Computed values

crystal; symmetry; method; result
In2BP3O12; P63/m; r2SCAN meta-GGA; "percent change of axes for 1 percent of volume (a) 0.38; percent change of axes for 1 percent of volume (c) 0.24"
monoclinic SrAl2O4; P21; r2SCAN meta-GGA; "percent change of axes for 1 percent of volume (a) 0.20; percent change of axes for 1 percent of volume (b) 0.36; percent change of axes for 1 percent of volume (c) 0.43"
rhombohedral Dy(HCO2)3; R3m; r2SCAN meta-GGA; "percent change of axes for 1 percent of volume (a) 0.29; percent change of axes for 1 percent of volume (c) 0.42"
CaAu2Ge2; I4/mmm; r2SCAN meta-GGA; "percent change of axes for 1 percent of volume (a) 0.42; percent change of axes for 1 percent of volume (c) 0.16"
monoclinic AuAsO4; C2/c; r2SCAN meta-GGA; "percent change of axes for 1 percent of volume (a) -0.12; percent change of axes for 1 percent of volume (b) 1.29; percent change of axes for 1 percent of volume (c) -0.13"
tetragonal NbRu; P4/mmm; r2SCAN meta-GGA; "percent change of axes for 1 percent of volume (a) 0.33; percent change of axes for 1 percent of volume (c) 0.34"
trigonal AgAlS2; P3m1; r2SCAN meta-GGA; "percent change of axes for 1 percent of volume (a) 0.38; percent change of axes for 1 percent of volume (c) 0.24"
α-Mg3Bi2; P-3m1; r²SCAN+rVV10; "percent change of axes for 1 percent of volume (a) 0.32; percent change of axes for 1 percent of volume (c) 0.36"